Simulation summary

G0W0@ωB97X-D3(BJ)//ωB97X-D3(BJ) run on gaseous Zn(OH)(dmap), name: (1-dimethylamino-2-propoxo)(hydroxo)zinc (remark: not checked against measurements) finished: BE of occupied level 26 (levels counted from the highest, degeneracies grouped) = 29.0 eV, BE of occupied level 27 (levels counted from the highest, degeneracies grouped) = 29.0 eV, BE of occupied level 28 (levels counted from the highest, degeneracies grouped) = 29.8 eV